Calculated properties

crystal	system	theory	remark	ε(+1/-1) − E_VBM (orthorhombic HfO₂) [eV]
H atom in an interstitial position near the boundary between orthorhombic HfO₂(100) and amorphous SiO₂	4.0 Å inside o-HfO₂ from interface #2, 1 O neighbours at charge +1, 3 Hf neighbours at charge -1	HISS	one site in one model; the same calculation in HSE06 missed its lab check	4.65